When Mo2H (I41/amd) is calculated with DFT-HSE06, the elastic constant C33 is 422.3 GPa, the elastic constant C44 is 71.04 GPa, the Hill-averaged Poisson ratio is 0.344, the longitudinal wave speed cL in a polycrystal is 6.242 km s⁻¹, the S-wave velocity of the polycrystalline material is 3.043 km s⁻¹ and the Debye temperature from elastic wave velocities is 456.7 K.
We ran DFT-r2SCAN on corundum-type In2O3 (R-3c) (ε_biax = -1.5% in the (11-20) plane) and found that its strain energy per atom is 4.705 meV/atom and its average in-plane stress (σxx + σyy)/2 (tensile > 0) is -4.009 GPa.
When AlB3N4 (P-4m2) (+3% [110] uniaxial strain) is calculated with DFT-PBEsol, the volume is 7.0 Å^3/atom.
We ran DFT-r2SCAN on ordered Mg0.25Cd0.25Zn0.5O (I-42m) and found that its ΔHf is -1.83 eV atom⁻¹.
When SrIrCoSi2 (I-4m2) is calculated with optB88-vdW, the volume is 17.4 Å^3/atom.
When TiPd4 (I4/m) is calculated with MACE-MPA-0 (machine-learned potential), the VRH shear modulus G is 52.76 GPa, the Young's modulus (Voigt–Reuss–Hill average) is 142.8 GPa, the elastic constant C11 is 211.9 GPa, the elastic constant C12 is 112.8 GPa, the elastic constant C13 is 152.9 GPa and the elastic constant C33 is 203.3 GPa.
When Ni4LaSr (F-43m) is calculated with DFT-r2SCAN, the room-temperature resistivity is 53.9 μΩ-cm.
When MgAu5As (P4/mmm) (on the lattice of MgPt5As) is calculated with MACE-MPA-0 (machine-learned potential) (remark: without LO-TO splitting), the ω_max(Γ) is 299 1/cm.
When ordered CdPbSe0.5Te1.5 (R3m) (lattice parameters set to Cd2Hg2SeTe3 values) is calculated with DFT-r2SCAN (remark: without LO-TO splitting), the ω_max(Γ) is 202 1/cm.
When Au3Cr (Pm-3m) is calculated with SevenNet-l3i5 (machine-learned potential), the longitudinal wave speed cL in a polycrystal is 3.133 km s⁻¹, the S-wave velocity of the polycrystalline material is 1.072 km s⁻¹ and the Debye temperature from elastic wave velocities is 139.6 K.
We ran SevenNet-0 (machine-learned potential) on ZrFe5O3 (P31m) and found that its volume is 13.3 Å^3/atom.
When Rh2Nb (P63/mmc) is calculated with DFT-PBEsol, the electronic DOS in a window of about ±0.2 eV centered on the Fermi energy is 0.996 states/eV per atom, the VRH shear modulus G is 71.51 GPa, the Young's modulus (Voigt–Reuss–Hill average) is 196.4 GPa, the elastic constant C11 is 412.3 GPa, the elastic constant C12 is 229.8 GPa and the elastic constant C13 is 157.8 GPa.